Calculated properties

According to PBE, WGeSi [Cmmm] (-1.2% biaxial strain in the (001) plane) has a distance from Si to its farthest first-shell neighbor of 2.706 Å and a perpendicular strain ε⊥ along the (001) normal of 0.428 %.

At the PBEsol level, Cs2SiP2 [Ibam] shows a distance from Si to its farthest first-shell neighbor of 2.280 Å.

According to PBEsol, MoCrSi2 [P21] (ε_biax = -2.4% in the (001) plane) has a distance from Si to its farthest first-shell neighbor of 3.101 Å and a perpendicular strain ε⊥ along the (001) normal of 1.885 %.

According to PBE, Co4Ni4Si3Ge [Pm] (uniaxially strained by -1% along [010]) has a distance from Si to its farthest first-shell neighbor of 2.790 Å and an average transverse strain of 0.387 %.